Computed values

1. MnZnOS (space group P3m1), (11-20) face, film 7.3 angstroms in thickness: DFT-PBE mean distance to the nearest neighbour 2.039 Å, distance between the film's outermost nuclei 6.386 Å, shortest distance between two atoms 1.901 Å
2. ordered W0.5Mo0.5Si2 (space group C2/m), (100) face, film 8.1 angstroms in thickness: DFT-PBE mean distance to the nearest neighbour 2.563 Å, distance between the film's outermost nuclei 6.236 Å, shortest distance between two atoms 2.529 Å